Computed values

formula  symmetry  case  functional  density of electronic states g(E) within roughly 0.2 eV on either side of the Fermi level [states/eV per atom]  total energy per atom referenced to zero strain [meV per atom]  average of the two in-plane principal stresses (tension taken as positive) [GPa]
IrLaSi3  I4mm  -2% biaxial strain parallel to (001)  DFT-PBEsol  0.309  10.61  -4.932